Simulation summary

When the hexagonal niobium nitride (101̄1)/tetragonal tin monoxide (001) contact is calculated with r2SCAN+rVV10 with HSE06 band edges (remark: this method failed a lab check: a barrier's change between two metals on one substrate), the n-type SBH is -0.23 eV and the p-type SBH is 0.48 eV.